Simulation summary

Crystal & System & Functional & Remark & Core-level N 1s binding energy (from the vacuum level of the adsorbate-free surface, calibrated to one measured line) [eV] \\
\hline
hydroxylated monoclinic HfO$_{2}$(001) surface (7.6 bridging OH/nm²) & N atom (in C3H8HfN; bonded to 2 C and Hf) of the adsorbed product of the step O-H* + (O)2Hf(NEtMe)2* → (O)3Hf(NEtMe)* + HNEtMe (earlier: Hf(NEtMe)4 binds at O-H and loses NEtMe as HNEtMe, then the grafted group loses NEtMe as HNEtMe to another O-H), adsorbate coverage of 0.95 per nm² & r2SCAN ΔSCF on r2SCAN+rVV10 geometries & its lab check passed, but had no case like this; the product may have lower forms & 402.73 \\